DFT results

crystal & space group & theory & result \\
\hline
Ba$_7$InBi$_2$O$_2$ & I4/mmm & r²SCAN+rVV10 & magnitude of the In spin magnetic moment with spin-orbit coupling 0.26 μB \\
Cr$_2$SnV$_3$(PO$_4$)$_6$ & P1 & r²SCAN+U & magnitude of the V spin magnetic moment with spin-orbit coupling 1.49 μB; total spin moment (SOC included) 9.00 μB per formula unit \\
CrNiPt$_3$ & Cmcm & DFT (r2SCAN) & magnitude of the Cr spin magnetic moment with spin-orbit coupling 2.82 μB; magnitude of the Ni spin magnetic moment with spin-orbit coupling 0.85 μB \\
NbNiPt14 & P4/mmm & DFT (r2SCAN) & magnitude of the Ni spin magnetic moment with spin-orbit coupling 1.08 μB \\
Na$_2$UPuBr$_8$ & P2/m & r²SCAN+U & magnitude of the U spin magnetic moment with spin-orbit coupling 2.65 μB; magnitude of the Pu spin magnetic moment with spin-orbit coupling 4.65 μB; total spin moment (SOC included) 7.75 μB per formula unit \\
Hf2Fe3Pt & P63/mmc & DFT (r2SCAN) & magnitude of the Hf spin magnetic moment with spin-orbit coupling 0.16 μB; magnitude of the Fe spin magnetic moment with spin-orbit coupling 2.62 μB \\
Ca$_2$AgIrO$_6$ & P1 & DFT (r2SCAN) & magnitude of the Ag spin magnetic moment with spin-orbit coupling 0.25 μB; magnitude of the Ir spin magnetic moment with spin-orbit coupling 0.86 μB \\
Gd$_5$Ir$_2$ & C2/c & DFT (r2SCAN) & magnitude of the Gd spin magnetic moment with spin-orbit coupling 7.14 μB; magnitude of the Ir spin magnetic moment with spin-orbit coupling 0.16 μB \\
Hg$_3$PuS$_2$Cl$_6$ & C2/m & r²SCAN+rVV10 & magnitude of the Pu spin magnetic moment with spin-orbit coupling 3.67 μB; total spin moment (SOC included) 3.84 μB per formula unit \\
Rb$_2$TlNpBr$_6$ & P2$_1$/c & r²SCAN+rVV10 & magnitude of the Np spin magnetic moment with spin-orbit coupling 3.62 μB; total spin moment (SOC included) 3.88 μB per formula unit \\
K$_3$CePa$_2$Te$_6$ & C2/m & r²SCAN+rVV10 & magnitude of the Ce spin magnetic moment with spin-orbit coupling 1.21 μB; magnitude of the Pa spin magnetic moment with spin-orbit coupling 1.36 μB; total spin moment (SOC included) 4.81 μB per formula unit \\
WCr3Ir4 & I4/mmm & DFT (r2SCAN) & magnitude of the W spin magnetic moment with spin-orbit coupling 0.22 μB \\
CrPt$_2$Au & P4/mmm & DFT (r2SCAN) & magnitude of the Cr spin magnetic moment with spin-orbit coupling 3.36 μB; total spin moment (SOC included) 3.39 μB per formula unit \\
Cs$_3$Re$_2$NCl$_{10}$ & I4/mmm & r²SCAN+rVV10 & magnitude of the Re spin magnetic moment with spin-orbit coupling 0.76 μB; magnitude of the N spin magnetic moment with spin-orbit coupling 0.27 μB \\
Rb$_3$IrO$_2$ & Pnnm & r²SCAN+rVV10 & magnitude of the Ir spin magnetic moment with spin-orbit coupling 0.82 μB; magnitude of the O spin magnetic moment with spin-orbit coupling 0.27 μB \\
Cs$_3$NaU$_3$S$_8$ & R$\bar{3}$m & r²SCAN+rVV10 & magnitude of the U spin magnetic moment with spin-orbit coupling 1.78 μB; total spin moment (SOC included) 5.66 μB per formula unit \\